Calculations on orthorhombic TiWN2 [Pmm2] with r²SCAN yield a volume of 10 Å^3/atom. With r²SCAN, we obtain for W3Rh5 [Amm2] (at 4.5 GPa) a largest W–ligand distance in the first coordination shell of 2.793 angstrom and a volume change of -1.395 %. With BEEF-vdW, we obtain for trigonal CsLaSe2O8 [P-3m1] (with the lattice vectors of CsLaS2O8) a computed Eg of 4.0 eV. With HSE06, we obtain for rhombohedral BeCd2Zn5S8 [R3m] a computed minimum direct band gap of 2.712 eV. With PBEsol, we obtain for tetragonal Cs2SeF2Cl4 [I4/mmm] (+2.25% uniaxial strain parallel to [110]) a lowest q = 0 optical phonon frequency ν_opt (minus sign if imaginary) of -29.89 1/cm, an average high-frequency dielectric constant of 3.022 and an orientationally averaged refractive index in the long-wavelength limit of 1.738. Calculations on trigonal CaMg5As4 [P-3m1] with LDA yield an incompressibility of 59 GPa. With PBEsol+DMFT, we obtain for tetragonal TaZnPtNi [I-4m2] a long-time d-shell moment in the paramagnet (maximum over sites) of 0.063 μB, a max. instantaneous d moment of 1.019 μB and a quasiparticle mass enhancement of 1.106. Calculations on cubic V4SiS8 [F-43m] (with the lattice vectors of V4SiSe8) with HSE06 yield a maximum local spin moment of 1.154 μB. Calculations on hexagonal KAlPH [P63mc] (with the lattice vectors of RbAlPH) with PBEsol yield a computed minimum direct band gap of 2.624 eV. Calculations on rhombohedral Cd4SSe2Te [R3m] with SevenNet-l3i5 (machine-learned potential) yield a formation energy of -0.4 eV per atom. With rev-vdW-DF2, we obtain for rhombohedral HfTeHBr [R3m] an incompressibility of 41 GPa. With PET-MAD-S 1.6 (machine-learned potential), we obtain for tetragonal PbSe2 [I4/mcm] (biaxial ε∥ = +1.5%, (001) plane) (remark: without LO-TO splitting) a top zone-centre optical mode of 245 1/cm. With rev-vdW-DF2, we obtain for rhombohedral Mg2Ni3As [R-3m] a DOS within ~0.2 eV of EF of 0.543 states/eV per atom. Calculations on MgCdSe2 [Cm] with LDA yield a formation energy of -0.8 eV per atom. Calculations on cubic KNbF6 [Fm-3m] with evGW0@PBEsol yield a computed minimum direct band gap of 11.74 eV. With PBEsol, we obtain for Be2ZnSe3 [Cc] (+1.2% biaxial strain in the (001) plane) (remark: without LO-TO splitting) a top zone-centre optical mode of 523 1/cm. With revTPSS, we obtain for orthorhombic Zn2CdHgS3Se [Amm2] (biaxial ε∥ = +0.75%, (100) plane) a computed Eg of 0.6 eV. Calculations on rhombohedral GePTe3 [R-3] (biaxial ε∥ = +3%, (0001) plane) with r2SCAN+D3(BJ) (remark: doubtful: it relaxed to a cell whose proportions differ from the given one's by over 8%) yield a volume of 33 Å^3/atom. With r²SCAN, we obtain for tetragonal BSi2P [I-42d] (at 12 GPa) a volume of 14 Å^3/atom. Calculations on Hf3Zn2Ga [P-3m1] with LDA yield a computed Eg of 0.0 eV. Calculations on RuRh4Ti5 [P4/mmm] with SevenNet-0 (machine-learned potential) (remark: doubtful: it relaxed to a cell whose proportions differ from the given one's by over 8%) yield a C44 of 36.88 GPa, a Hill-averaged Poisson ratio of 0.448, a longitudinal wave velocity of the polycrystalline aggregate of 5.008 km/s, a polycrystalline shear wave velocity of 1.543 km/s and a Debye temperature (elastic) of 212.2 K. With r²SCAN, we obtain for tetragonal KRbRuSe2Cl4 [I-4m2] (remark: doubtful: two programs disagree under PBEsol) a lowest q = 0 optical phonon frequency ν_opt (minus sign if imaginary) of -93.48 1/cm. With PBEsol, we obtain for monoclinic TlMgInI2Br4 [C2] an incompressibility of 18 GPa. Calculations on orthorhombic SrCaCdAsSb [Cmc21] (-2% uniaxial strain parallel to [100]) with PBEsol yield a volume of 28 Å^3/atom. Calculations on monoclinic Na4H2O2BrCl [Pm] (-1% uniaxial strain parallel to [010]) with HSE06+BSE yield an EB of the lowest-lying direct exciton of 0.800 eV, a lowest bright exciton energy of 4.028 eV and a n(589 nm) with excitonic effects of 1.767. Calculations on cubic TaVMoRh [F-43m] with r²SCAN yield a DOS within ~0.2 eV of EF of 1.114 states/eV per atom, a ⟨vF⟩ of 2.703 10⁵ m/s, a Drude plasma energy ħω_p averaged over directions of 4.309 eV and a bulk resistivity × MFP, directional mean of 8.913 10⁻¹⁶ Ω m². With PBEsol+DMFT, we obtain for tetragonal Co2AgAl3 [P4/mmm] a long-time d-shell moment in the paramagnet (maximum over sites) of 0.207 μB, a max. instantaneous d moment of 1.317 μB and a quasiparticle mass enhancement of 1.370. With HSE06+D3, we obtain for rhombohedral CaZnAsI [R-3m] a volume of 28 Å^3/atom. With PBEsol, we obtain for orthorhombic Cu2In4SbPSe4 [C222] a volume of 26 Å^3/atom. With HSE06, we obtain for monoclinic Cs2SrPb2Se2S2 [C2/m] a computed minimum direct band gap of 2.062 eV. With r²SCAN, we obtain for TiRhSn [P63/mmc] (on the lattice of TiRhGe) a ρλ along the c-axis of 4.380 10⁻¹⁶ Ω m². With rVV10, we obtain for trigonal HfSnSe2Te2 [P-3m1] a lowest q = 0 optical phonon frequency ν_opt (minus sign if imaginary) of 14.34 1/cm.